{"compound": "tetragonal CdZnS2", "space_group": "P-4m2, No. 115", "system": "under uniaxial strain of +1% in the [110] direction", "method": "GLLB-SC", "electron effective mass [electron masses]": 0.19}